Simulation summary

Formula  Space group  Method  Result
Fe3RhAs8  P2/m  r²SCAN  energy of formation -0.23 eV/atom
Pd5CuAl4  #123  r²SCAN  nearest neighbours (Pd–Al) 2.57 Å; nearest neighbours (Pd–Cu) 2.63 Å
LaRh4Ge6  #121  r²SCAN  colour CIELAB (L*) 77; colour CIELAB (a*) -3; colour CIELAB (b*) 1; colour CIELAB (C*) 3
Cr3Se8  #148  r²SCAN  mean Bader charge (Cr) 1.23 e; mean Bader charge (Se) -0.46 e
SrGeVO5  #15  r2SCAN+U  bulk modulus 130 GPa
Sr2RhZrO6  #225  r²SCAN  reflectance (450 nm) 15 %; reflectance (550 nm) 15 %; reflectance (633 nm) 14 %; reflectance (650 nm) 13 %
HfTe4  #124  HSE06  theoretical band gap 0.00 eV
Ni2FeV3(PO4)6  #1  r2SCAN+U  mean Bader charge (Ni) 1.46 e; mean Bader charge (Fe) 2.07 e; mean Bader charge (V) 2.24 e; mean Bader charge (P) 3.90 e; mean Bader charge (O) -1.46 e